Computed values

* LaMnCoC2 in I-4m2: r2SCAN+SOC magnetocrystalline anisotropy constant 0.50 MJ/m³, anisotropy energy E_ani 0.19 meV per magnetic atom
* C9H11FN2O5 in P21: r2SCAN+rVV10 electron effective mass 6.10 m_e